## IrZn (space group #187)
DFT (r2SCAN) results
phonon-limited resistivity at 300 K along the most conductive direction (r2SCAN): 4.52 μΩ·cm
resistivity ratio of the least conductive to the most conductive direction at the r2SCAN level: 3.53
Ziman resistivity ρe-ph at T = 77 K: 1.62 μΩ·cm
temperature coefficient of resistivity (TCR) due to electron-phonon scattering at 300 K, calculated with r2SCAN: 0.35 % per K
τ_Drude (300 K, r2SCAN): 10.9 fs
Drude plasma frequency calculated with r2SCAN: 7.20 eV